DFT results

When neutral interstitial yttrium in Y₅Rh₂Pt [Fmmm] (32 atoms per supercell, pure elements as reference) is calculated with MS-B86bl (remark: doubtful: it includes the strain energy of another functional's geometry), the formation energy is 2.85 eV. When Hf₂Zr₂CN [C2] is calculated with r²SCAN, the volume is 16.4 Å³ per atom. We ran r2SCAN+rVV10 on a bismuth dopant on a silicon site in orthorhombic Ba₂SiO₄ [Pnma] (1-in-4 replacement) and found that its substitution energy is 8.74 eV. We ran GGA-PBEsol on a neutral bismuth vacancy defect in LaBiTe [Pnma] (24 atoms per supercell, pure elements as reference) and found that its formation energy is 1.46 eV. When the Sc₃Hf₂N₄ (001) surface [C2/m] (20.2 Å thick) is calculated with HSE, the work function is 3.70 eV. We ran GGA-PBEsol on a selenium dopant on a phosphorus site (next to 3 Pd) in La₂PtPdP₂ [P-6m2] (1-in-8 replacement) and found that its density of states within about 0.4 eV of the Fermi level is 0.497 states/eV per atom. When the Hf₆CuZn₅ (001) surface [Immm] (13.8 Å thick) is calculated with GGA-PBEsol, the work function is 4.42 eV. We ran HSE03 on MgNi3F8 [R-3m] and found that its calculated band gap is 5.73 eV. We ran GGA-PBEsol on the Ti₅In₂Sn (100) surface [I4/mmm] (6.2 Å thick) and found that its work function is 4.20 eV. When NiCuAl₃ [R3m] is calculated with GGA-PBEsol, the density of states within about 0.4 eV of the Fermi level is 0.373 states/eV per atom. When the BaLa₃ (11-20) surface [R-3m] (11.2 Å thick) is calculated with HISS+SOC (remark: doubtful: it includes the strain energy of another functional's geometry), the surface energy is 0.61 J/m². We ran mBEEF on a neutral In vacancy in Ti2Pd2InGa [P-6m2] (36-atom cell) and found that its density of states within about 0.4 eV of the Fermi level is 0.638 states/eV per atom. When neutral interstitial strontium in Sr₂LuWO₆ [C2/m] (30 atoms per supercell, pure elements as reference) is calculated with HSE (remark: doubtful: it includes the strain energy of another functional's geometry), the formation energy is 5.01 eV. We ran r²SCAN on a neutral platinum vacancy defect (site 1 of 5) in Mn₃Pt₁₂Sn [P4/mmm] (32 atoms per supercell, pure elements as reference) (remark: doubtful: it includes the strain energy of another functional's geometry) and found that its formation energy is 1.62 eV. When a nanosheet of V₂CdBr₆ is calculated with GGA-PBEsol, the largest spin moment on one atom is 2.615 μB. We ran HSE on Al₆Ge₅ [R-3c] and found that its calculated widest gap near the Fermi level is 0.853 eV and its calculated gap between filled and empty levels is 0.853 eV. We ran GGA-PBEsol on a neutral Mo vacancy in Ti6MoCu [I4/mmm] (32-atom cell) and found that its density of states within about 0.4 eV of the Fermi level is 1.315 states/eV per atom. When SnCSi8 [Cm] is calculated with HSE, the calculated band gap is 0.00 eV. When a neutral S-on-Te antisite in VSnS3Te [P3m1] (24-atom cell) is calculated with r²SCAN, the density of states within about 0.4 eV of the Fermi level is 0.317 states/eV per atom, the spin polarisation near the Fermi level is 71.88 %, the net spin moment of the cell is 4.669 μB and the largest spin moment on one atom is 1.421 μB. We ran HSE on Ti substituting for Y in Y6MoO12 [R-3] (1 in 12) and found that its lattice constant a is 9.686 Å, its lattice constant c is 9.335 Å and its change in volume per atom is -1.244 %. When the HfZrMoIr (110) surface [F-43m] (9.2 Å thick) is calculated with HSEsol+SOC, the density of states within about 0.2 eV of the Fermi level is 0.707 states/eV per atom. We ran r2SCAN+SOC on a tantalum dopant on an aluminum site in Ti₂AlN [P6₃/mmc] (1-in-8 replacement) and found that its density of states within about 0.4 eV of the Fermi level is 0.485 states/eV per atom. We ran HSE on a neutral silver vacancy defect in Ag₃Cu₄ [R3] (28-atom supercell, Ag-rich conditions) (remark: doubtful: it includes the strain energy of another functional's geometry) and found that its formation energy is 0.63 eV. When a (110)-oriented slab of SrTl (approximately 8 Å thick, with Li on the outermost Sr sites) is calculated with r²SCAN, the work function is 3.43 eV.